Crystal & Symmetry & Case & Functional & Remark & Result \\
\hline
hexagonal SrPdTe & P-6m2 & (11-20) surface, slab thickness = 9.2 Å & PET-MAD-S 1.6 (machine-learned potential) & - & surface energy per unit area 0.77 J m-2 \\
Zn2Si3O8 & C2/m & neutral Si-on-Zn antisite, 26-atom cell, from the pure elements & HSE & doubtful: it includes the strain energy of another functional's geometry & ΔEf 1.52 eV \\
hexagonal Laves phase Be2Re & - & (10-10) surface, slab thickness = 3.8 Å & HSE & - & vacuum work function 4.70 eV \\
SrPdZnSn2 & P4/nmm & - & r²SCAN & - & unit-cell parameter a 4.562 Å; c 11.37 Å; mass per unit volume 6.973 g cm⁻³; mean nearest-neighbor separation 2.850 Å; minimum nearest-neighbour distance 2.656 Å \\
tetragonal Nb5Mo4Ru & P4/mmm & (110) surface, slab thickness = 4.5 Å & HSE & - & calculated bandgap energy 0.00 eV \\
Fe2Ir3Zn & P4/mmm & - & LDA & - & magnetization M 0.56 Bohr magnetons per atom \\
Cd4ZnS5 & Imm2 & (010) surface, 10.2 Å film & GGA-PBEsol & - & surface energy per unit area 0.44 J m-2 \\
tetragonal Ca5Ge3H & I4/mcm & - & r²SCAN & - & density of states within about 0.4 eV of the Fermi energy 0.471 states/eV per atom \\
trigonal BaGaGeH & P3m1 & - & GGA-PBEsol & - & calculated min. direct gap 0.210 eV \\
Mg2ZnV2O8 & C2/m & - & GGA-PBEsol & doubtful & effective mass of electrons 4.18 m0 \\
Pb2Sn8SeSTe8 & Cmmm & - & r²SCAN & - & E_mix (ref. PbSn4SeTe4 and PbSn4STe4, both I4/mmm) 0.096 meV atom⁻¹ \\
cubic CaPdBi & F-43m & - & PET-OMat-S (machine-learned potential) & - & ΔHf -0.71 eV atom⁻¹ \\